According to r2SCAN+rVV10, a self-trapped hole polaron in CdAlSbS (space group #160) (remark: no self-trapped carrier was found) has a self-trapping energy of 0.00 eV.
At the r2SCAN+rVV10 level, an electron trapped by its own lattice distortion in CdIn2GeAs4 (space group #121) (remark: no self-trapped carrier was found) shows a self-trapping energy of 0.00 eV.
At the DFT (r2SCAN) level, an electron trapped by its own lattice distortion in CsNaTiO3 (space group #63) shows a self-trapping energy of 0.57 eV, a level depth from the CBM (E_CBM − E) of 1.53 eV, an energy cost of the lattice distortion of 0.96 eV and a migration barrier of 0.08 eV.
At the DFT (r2SCAN) level, a self-trapped hole in pyrite-type RuS2 (space group Pa-3) (remark: no self-trapped carrier was found) shows a self-trapping energy of 0.00 eV.
At the r2SCAN+rVV10 level, a self-trapped hole polaron in CuScSb2S5 (space group #36) (remark: no self-trapped carrier was found) shows a self-trapping energy of 0.00 eV.
According to DFT (r2SCAN), a self-trapped hole polaron in KZn2(BO3)Cl2 (space group #155) has a self-trapping energy of 0.42 eV, an energy level above the valence band maximum of 1.00 eV and an energy cost of the lattice distortion of 0.58 eV.
According to r2SCAN+rVV10, an electron trapped by its own lattice distortion in Zn2SnSe4 (space group #82) (remark: no self-trapped carrier was found) has a self-trapping energy of 0.00 eV.
According to DFT (r2SCAN), an electron trapped by its own lattice distortion in MgZn3S4 (space group #215) (remark: no self-trapped carrier was found) has a self-trapping energy of 0.00 eV.